Computed values

- the gas-phase reaction Mo(N(CH3)2)4 + SiH3NHSiH3 → Mo(N(SiH3)2)(N(CH3)2)3 + HN(CH3)2, second reactant: a molecular model of an imide bridge; surface modeled: silicon nitride: ωB97M-V//ωB97X-D3(BJ) (remark: not checked against measurements) activation enthalpy at 298 K relative to the separated reactants on the singlet surface 38.0 kJ mol⁻¹
- surface reaction CH$_2$CC_ads → CHCC_ads + H_ads on single-crystal Ni(111): r2SCAN+rVV10//rev-vdW-DF2 (remark: not checked against measurements) ΔE$_r$ (each adsorbed species calculated separately) 0.24 eV
- gas-phase reaction Se(OH)2 → Se(OH) + OH: PBE0-D3(BJ) (remark: not checked against measurements) enthalpy of bond dissociation at 298 K 281.3 kJ mol⁻¹, reaction entropy change at 298 K, 1 bar 152 J/(mol K)
- zinc-blende GaAs (F-43m), vacancy of Ga, charge -2, spin 1/2, about C3v symmetry, nucleus: Ga with 4 As at 2.45 to 2.46 Å, 4.73 Å from the atom with the most spin, mean of 3 alike: DD-PBE0 on HSE06 geometries (remark: sensitive to the k-mesh; the isotropic part lacks core polarization) isotropic hf interaction constant a of ⁶⁹Ga -10.4 MHz, Ga-69 dipolar hyperfine constant A$_{dip}$ (A∥ = A$_{iso}$ + 2A_dip) -0.24 MHz
- monoclinic HfO$_2$, substitutional molybdenum impurity at the hafnium site, charge -3, spin 1/2, about C1 symmetry, nucleus: Hf with 7 O at 1.99 to 2.41 Å and 1 Mo at 2.74 Å, 2.74 Å from the atom with the most spin: PBEsol on HSE06 geometries (remark: hardly checked against measurements for such a metal; this charge is never the stable one; the isotropic part lacks core polarization) isotropic hyperfine coupling constant of ¹⁷⁷Hf -13.6 MHz, ¹⁷⁷Hf anisotropic hyperfine parameter b (A∥ = a + 2b) -0.45 MHz
- fluorine-passivated wurtzite ZnO(10$\bar{1}$0) with 11.9 fluorine atoms per nm², ligand transfer F* + SiCl2(CH3)2 → Cl* + SiFCl(CH3)2, which hands Cl to a top Zn atom (originally bonded to 4 F and 1 O), 1.34 nm² cell: rev-vdW-DF2//r2SCAN+rVV10 (remark: not checked against measurements; the surface is metastable, as it has a lower form) E$_{ads}$ of the reactant prior to reaction (more negative = stronger binding) -0.48 eV, net reaction energy including product desorption, relative to the separated reactants -0.95 eV, reaction energy from the separated reactants to the adsorbed products, before desorption -1.31 eV, energy to desorb the gaseous product 0.36 eV
- conversion of 2 RuH$_2$(PF$_3$)$_4$ and 6 SiH$_3$Cl gas molecules into one formula unit of solid Ru$_2$Si$_3$ plus 8 PF$_3$, 3 SiCl$_2$ and 11 H$_2$ in the gas phase: ωB97M(2) with measured sublimation enthalpies and rev-vdW-DF2's formation energy of the solid (remark: the same calculation in ωB97M-V missed its lab check) reaction enthalpy ΔH at T = 298 K 5.93 eV
- LaPd (Cmcm), (101) top surface, current in that plane and perpendicular to [10-1], single crystal with fully diffuse surfaces: r2SCAN + a Boltzmann size-effect model (remark: not checked against measurements; its bulk resistivity comes from a calculation that missed its lab check) 295 K resistivity of a 5 nm-thick film 50.7 uOhm cm, 295 K resistivity of a 10 nm-thick film 40.0 uOhm cm, 295 K resistivity of a 20 nm-thick film 34.9 uOhm cm